{"formula": "scandium indium gallium nitride (ScInGaN3)", "sg": "#156", "xc": "PBEsol on HSE06 bands + spin-orbit coupling", "isotropic average of the electron mobility at T = 300 K [cm²/(V s)]": 292.4, "μ_e in the basal plane at 300 K [cm²/(V s)]": 280.4, "electron mobility along the c axis at 300 K [cm²/(V s)]": 316.2, "electron mobility μ_e in the loading direction at T = 300 K [cm²/(V s)]": 316.2, "μ_n (⊥ stress, avg., 300 K) [cm²/(V s)]": 280.4, "p-type carrier mobility at 300 K (orientational average) [cm²/(V s)]": 74.06}
{"formula": "zinc-blende CdTe", "sg": "F-43m", "case": "+1% uniaxial strain along [111]", "xc": "PBEsol on HSE06 bands + spin-orbit coupling", "isotropic average of the electron mobility at T = 300 K [cm²/(V s)]": 1199, "electron mobility μ_e in the loading direction at T = 300 K [cm²/(V s)]": 1202, "μ_n (⊥ stress, avg., 300 K) [cm²/(V s)]": 1197, "p-type carrier mobility at 300 K (orientational average) [cm²/(V s)]": 99.12, "300 K mobility of holes in the loading direction [cm²/(V s)]": 66.63, "μ_p (⊥ stress, avg., 300 K) [cm²/(V s)]": 115.4, "experiment": "unstrained CdTe (zinc blende, F-43m): electron mobility 1000 cm²/(V s) (approximate), hole mobility 100 cm²/(V s) (approximate)"}
{"formula": "Mg2 S1 Te1", "sg": "#160", "xc": "PBEsol on HSE06 bands + spin-orbit coupling", "isotropic average of the electron mobility at T = 300 K [cm²/(V s)]": 249.0, "μ_e in the basal plane at 300 K [cm²/(V s)]": 236.9, "electron mobility along the c axis at 300 K [cm²/(V s)]": 273.2, "p-type carrier mobility at 300 K (orientational average) [cm²/(V s)]": 40.83, "basal-plane hole mobility at 300 K [cm²/(V s)]": 60.50}
{"formula": "scandium gallium aluminum nitride (ScGa2AlN4)", "sg": "#156", "case": "under biaxial strain of -1.5% in the (0001) plane", "xc": "PBEsol on HSE06 bands + spin-orbit coupling", "isotropic average of the electron mobility at T = 300 K [cm²/(V s)]": 88.74, "mean μ_e in the strained plane at 300 K [cm²/(V s)]": 110.8, "electron mobility μ_e normal to the strain plane at 300 K [cm²/(V s)]": 44.57, "p-type carrier mobility at 300 K (orientational average) [cm²/(V s)]": 30.25, "μ_h (strain-plane average, 300 K) [cm²/(V s)]": 45.35, "mobility of holes along the normal to the strained plane at T = 300 K [cm²/(V s)]": 0.061}
{"formula": "scandium indium aluminum nitride (ScInAlN3)", "sg": "#156", "case": "under biaxial strain of +2% in the (0001) plane", "xc": "PBEsol on HSE06 bands + spin-orbit coupling", "isotropic average of the electron mobility at T = 300 K [cm²/(V s)]": 145.0, "mean μ_e in the strained plane at 300 K [cm²/(V s)]": 151.7, "electron mobility μ_e normal to the strain plane at 300 K [cm²/(V s)]": 131.7, "p-type carrier mobility at 300 K (orientational average) [cm²/(V s)]": 78.80, "μ_h (strain-plane average, 300 K) [cm²/(V s)]": 39.20, "mobility of holes along the normal to the strained plane at T = 300 K [cm²/(V s)]": 158.0}
{"formula": "Ba1 Ca2 P1 Sb1", "sg": "#99", "xc": "PBEsol on HSE06 bands + spin-orbit coupling", "isotropic average of the electron mobility at T = 300 K [cm²/(V s)]": 40.40, "μ_e in the basal plane at 300 K [cm²/(V s)]": 49.04, "electron mobility along the c axis at 300 K [cm²/(V s)]": 23.13}
{"formula": "magnesium zinc oxide (Mg3ZnO4)", "sg": "#47", "case": "uniaxially strained by -2% along [010]", "xc": "PBEsol on HSE06 bands + spin-orbit coupling", "isotropic average of the electron mobility at T = 300 K [cm²/(V s)]": 226.9, "electron mobility μ_e in the loading direction at T = 300 K [cm²/(V s)]": 237.1, "μ_n (⊥ stress, avg., 300 K) [cm²/(V s)]": 221.8}
{"formula": "YAgSe2", "sg": "P3m1", "xc": "PBEsol on HSE06 bands + spin-orbit coupling", "isotropic average of the electron mobility at T = 300 K [cm²/(V s)]": 22.67, "μ_e in the basal plane at 300 K [cm²/(V s)]": 25.29, "electron mobility along the c axis at 300 K [cm²/(V s)]": 17.42, "p-type carrier mobility at 300 K (orientational average) [cm²/(V s)]": 39.34, "basal-plane hole mobility at 300 K [cm²/(V s)]": 38.21, "c-axis hole mobility at 300 K [cm²/(V s)]": 41.59}
{"formula": "barium gold arsenide (Ba2AuAs)", "sg": "#160", "xc": "PBEsol on HSE06 bands + spin-orbit coupling", "isotropic average of the electron mobility at T = 300 K [cm²/(V s)]": 89.74, "μ_e in the basal plane at 300 K [cm²/(V s)]": 91.67, "electron mobility along the c axis at 300 K [cm²/(V s)]": 85.87}
{"formula": "GaAlP2", "sg": "P-4m2", "case": "+6.75% shear strain between [100] and [001]", "xc": "PBEsol on HSE06 bands + spin-orbit coupling", "isotropic average of the electron mobility at T = 300 K [cm²/(V s)]": 320.3, "p-type carrier mobility at 300 K (orientational average) [cm²/(V s)]": 309.3}
{"formula": "h-scandium nitride", "xc": "PBEsol on HSE06 bands + spin-orbit coupling", "isotropic average of the electron mobility at T = 300 K [cm²/(V s)]": 278.9, "μ_e in the basal plane at 300 K [cm²/(V s)]": 195.7, "electron mobility along the c axis at 300 K [cm²/(V s)]": 445.3, "p-type carrier mobility at 300 K (orientational average) [cm²/(V s)]": 344.3, "basal-plane hole mobility at 300 K [cm²/(V s)]": 217.0, "c-axis hole mobility at 300 K [cm²/(V s)]": 599.0, "experiment": "ScN (Fm-3m): electron mobility 158 cm²/(V s) (1.1e+20 carriers per cm³, Hall mobility, n-type, after annealing in Mg vapour at 1000 C), electron mobility 19 cm²/(V s) (2.3e+20 carriers per cm³, Hall mobility, n-type, before annealing in Mg vapour)"}
{"formula": "LiScC", "sg": "F-43m", "case": "+2% uniaxial strain along [111]", "xc": "PBEsol on HSE06 bands + spin-orbit coupling", "isotropic average of the electron mobility at T = 300 K [cm²/(V s)]": 252.3, "electron mobility μ_e in the loading direction at T = 300 K [cm²/(V s)]": 261.6, "μ_n (⊥ stress, avg., 300 K) [cm²/(V s)]": 247.6, "p-type carrier mobility at 300 K (orientational average) [cm²/(V s)]": 65.08, "300 K mobility of holes in the loading direction [cm²/(V s)]": 27.09, "μ_p (⊥ stress, avg., 300 K) [cm²/(V s)]": 84.08}
{"formula": "scandium aluminum nitride (ScAlN2)", "sg": "#166", "case": "under 16 GPa pressure", "xc": "PBEsol on HSE06 bands + spin-orbit coupling", "isotropic average of the electron mobility at T = 300 K [cm²/(V s)]": 704.8, "μ_e in the basal plane at 300 K [cm²/(V s)]": 681.6, "electron mobility along the c axis at 300 K [cm²/(V s)]": 751.1, "p-type carrier mobility at 300 K (orientational average) [cm²/(V s)]": 437.4, "basal-plane hole mobility at 300 K [cm²/(V s)]": 257.7, "c-axis hole mobility at 300 K [cm²/(V s)]": 796.6}
{"formula": "4H-SnS2", "sg": "P63mc", "case": "+2.25% shear strain between [1-100] and [0001]", "xc": "PBEsol on HSE06 bands + spin-orbit coupling", "isotropic average of the electron mobility at T = 300 K [cm²/(V s)]": 89.77, "experiment": "unstrained SnS2 (P-3m1): electron mobility 50 cm²/(V s) (single crystal)"}
{"formula": "zinc aluminum tin nitride (ZnAl2SnN4)", "sg": "#82", "xc": "PBEsol on HSE06 bands + spin-orbit coupling", "isotropic average of the electron mobility at T = 300 K [cm²/(V s)]": 711.2, "μ_e in the basal plane at 300 K [cm²/(V s)]": 733.2, "electron mobility along the c axis at 300 K [cm²/(V s)]": 667.2, "p-type carrier mobility at 300 K (orientational average) [cm²/(V s)]": 34.78, "basal-plane hole mobility at 300 K [cm²/(V s)]": 31.15, "c-axis hole mobility at 300 K [cm²/(V s)]": 42.05}
{"formula": "zinc blende magnesium telluride", "case": "under biaxial strain of -2% in the (111) plane", "xc": "PBEsol on HSE06 bands + spin-orbit coupling", "isotropic average of the electron mobility at T = 300 K [cm²/(V s)]": 434.9, "mean μ_e in the strained plane at 300 K [cm²/(V s)]": 419.3, "electron mobility μ_e normal to the strain plane at 300 K [cm²/(V s)]": 466.0, "p-type carrier mobility at 300 K (orientational average) [cm²/(V s)]": 61.24, "μ_h (strain-plane average, 300 K) [cm²/(V s)]": 81.21, "mobility of holes along the normal to the strained plane at T = 300 K [cm²/(V s)]": 21.31}